Fe3Ni12Ge (Im-3m, cubic) by r²SCAN → E_f -0.14 eV atom⁻¹
MgScAlO4 (R3m, rhombohedral) by derived from HSE06, and from the study of self-trapping (r²SCAN, with the carrier's self-interaction removed), with any spin-orbit correction → theoretical band gap (including any spin-orbit correction) minus the self-trapped hole level depth 3.93 eV
Hf5MnZn4 (P4/mmm, tetragonal) by r²SCAN → crystal elongation from the Wulff construction 1, flatness of the crystal's equilibrium form 1.17, surface energy weighted by Wulff facet area fractions 2.059 J/m^2, E_f of a 5 nm nanoparticle 0.069 eV atom⁻¹, ECS sphericity 0.94
Bi11In20WSe48 (P1, triclinic) by r²SCAN+rVV10 → E_f -0.48 eV atom⁻¹
trirutile nickel tantalate (111) by r²SCAN → surface energy 1.35 J/m^2
Mn3Si (Fm-3m) by r²SCAN → lowest antisite pair formation energy 1.42 eV
diuranium pentoxide (Pbam, orthorhombic) by r²SCAN → theoretical band gap 0.91 eV
V3Mn3Si2 (R32, rhombohedral) by r²SCAN (remark: 65% if the elements aren't told apart) → fraction of the Wulff shape covered by the predominant {hkl} family 35 %
Ruddlesden-Popper Sr3Fe2O6 by HSE → E_f -2.42 eV atom⁻¹ [measured: formation enthalpy -684.6 kcal/mol (298 K)]
BaSr3Ti4O12 (I4mm, tetragonal), Bi substituting for Ti (BiTi) by the study of a defect (r²SCAN, against HSE06's band edges) → defect formation energy for a midgap Fermi level, minimized over the allowed atomic chemical potentials 1.22 eV
Cd3PCl3 (P-3m1, trigonal) by r²SCAN+rVV10 → elastic shear modulus 13 GPa, Young's modulus 36 GPa
Pb7HfSn8Te16 (C2/m) by r²SCAN+rVV10 → E_f -0.36 eV atom⁻¹
Sc17TiMo3O36 (P1, triclinic) by HSE → theoretical band gap 1.66 eV
HoCrB4 (Pbam) by HSE → E_f -0.67 eV atom⁻¹
MgB (Cmcm, orthorhombic) by r²SCAN → crystal density 2.38 g/cm3, E_compound − E_competing phases 134 meV atom⁻¹, E_coh 3.95 eV atom⁻¹, DOS at the Fermi level 0.20 per eV per atom
LaPO (P21/m) by r²SCAN → E_f -2.51 eV atom⁻¹
Ba2Al7Si (P-4m2, tetragonal) by r²SCAN → lowest antisite pair formation energy -0.31 eV
Pr3CdN (Pm-3m), (210) surface by r²SCAN (remark: perhaps lowered by a distortion) → surface energy 1.04 J/m^2
HgBeS2 (I-42d, tetragonal) by HSE06+D3 → theoretical direct band gap 2.65 eV, bandgap calculated with spin–orbit coupling (SOC) 2.64 eV, crystal density 6.19 g/cm3, E_compound − E_competing phases 27 meV atom⁻¹
Ta5W (310) (C2/m, monoclinic) by r²SCAN → workfunction 4.84 eV
alpha-zirconium (10-10) by r²SCAN+rVV10 → surface energy 2.02 J/m^2 [measured: Zr (α (hcp), P63/mmc): mean surface energy 1.9 J/m²]
hexagonal barium aluminate (P63, hexagonal), Cl in an interstitial position (Cl_i) by r²SCAN, against HSE06's band edges → EA − EV 1.77 eV, depth ΔE of the deepest defect level from the closer of Ec and Ev 1.77 eV
zirconium trisulfide (P21/m, monoclinic) by HSE → theoretical band gap 1.92 eV [measured: optical gap 2.17 eV (monoclinic, single crystal, optical transmission)]
SrAg (410) (Pnma, orthorhombic) by r²SCAN → surface energy 0.54 J/m^2